DFT results

Task: estimate the HSE06 on r2SCAN geometries result for an O atom (bonded to 3 In and 1 Ga; to 2 In and 1 Ga without the defect; 3.66 Å from the defect) at an O vacancy holding one H (charge -1; as H on metal; the missing O was bonded to 1 In and 2 Ga; nearest metals Ga at 2.0 Å, Ga at 2.2 Å, In at 2.3 Å, In at 2.8 Å and In at 3.5 Å) in a-In-Ga-O (cation ratio In:Ga = 1:1) (remark: such values missed their lab check; a learned potential made the glass; metals trap two of the electrons, and in HSE06 such forms are almost never as stable as charge +1; includes a lasting rearrangement of the glass).
Answer: quadrupole coupling C_Q of ¹⁷O 1.54 MHz

Task: estimate the LAK on r2SCAN geometries result for an O atom (bonded to 3 In and 1 Ga; 3.37 Å from the defect) at an O vacancy with one H 3.0 Å away (charge -1; as H on metal; the missing O was bonded to 2 In and 1 Zn; the metals nearest to the vacant site are In at 1.4 Å, In at 2.4 Å, Zn at 2.6 Å, Ga at 3.1 Å and In at 3.7 Å) in a-InGaZnO4 (low density, 4.75 g/cc) (remark: such values missed their lab check; a learned potential made the glass; metals trap two of the electrons, and in HSE06 such forms are almost never as stable as charge +1).
Answer: quadrupole coupling C_Q of ¹⁷O 2.42 MHz

Task: estimate the DFT-r2SCAN result for an O atom (bonded to 3 Ga; 3.88 Å from the defect) at an O vacancy (charge +2; the missing O was bonded to 2 Ga and 1 Zn; nearest metals Zn at 1.8 Å, Ga at 2.1 Å, Ga at 2.6 Å, Zn at 3.0 Å and Ga at 3.3 Å) in a-Ga-Zn-O (cation ratio Ga:Zn = 2:1) (remark: such values missed their lab check; a learned potential made the glass).
Answer: quadrupole coupling C_Q of ¹⁷O 4.73 MHz and field-gradient asymmetry η 0.34

Task: estimate the HSE06 on r2SCAN geometries result for an O atom (bonded to 2 Ga and 2 Zn; to 2 Ga and 1 Zn without the defect; 2.91 Å from the defect) at interstitial H (charge -1; as H on metal; nearest metals Ga at 1.7 Å, Zn at 1.7 Å, Ga at 3.0 Å, Ga at 3.1 Å and Ga at 3.2 Å) in a-Ga-Zn-O (cation ratio Ga:Zn = 5:1) (remark: such values missed their lab check; a learned potential made the glass; usually not the lowest form at this charge; includes a lasting rearrangement of the glass).
Answer: quadrupole coupling C_Q of ¹⁷O -3.98 MHz